Simulation summary

Compound & System & Theory & Remark & ¹⁷O QCC (C_Q) [MHz] \\
\hline
low-density a-InGaZnO$_4$ (ρ = 5.24 g/cm³) & O atom (bonded to 2 In and 1 Ga at 1.82 to 2.09 Å), no defects, quench #8 & HSE06 on r2SCAN geometries & such values missed their lab check; a learned potential made the glass & 5.99 \\